According to transition-state theory on optB88-vdW//r²SCAN+rVV10 (no better than guessing on published processes), the initial uptake of tricarbonyl(trimethylenemethane)ruthenium after the inhibitor trimethoxy(propyl)silane (100 Pa; a full layer wherever it stays) on bare TiN(100) surface relative to an amorphous Si3N4 surface with NH2 and NH densities of 4.3 and 4.3 nm⁻² (under 10 Pa of precursor) (remark: r2SCAN+rVV10 missed its lab check on sticking probabilities; first steps on ideal surfaces, not a film's selectivity; one patch of a glass that a learned potential made; the limits are for a further step that takes 1 s or no time; the slab has a lower form; this approach missed its lab check on selectivity) has a lower limit of log10 of the uptake rate on TiN(100) over that on Si3N4 (150 °C) of -11.3, a lower limit of log10 of the uptake rate on TiN(100) over that on Si3N4 (250 °C) of 1.6, a lower limit of log10 of the uptake rate on TiN(100) over that on Si3N4 (350 °C) of -0.8, a upper limit of log10 of the uptake rate on TiN(100) over that on Si3N4 (150 °C) of 6.5, a upper limit of log10 of the uptake rate on TiN(100) over that on Si3N4 (250 °C) of 11.2 and a upper limit of log10 of the uptake rate on TiN(100) over that on Si3N4 (350 °C) of 9.0.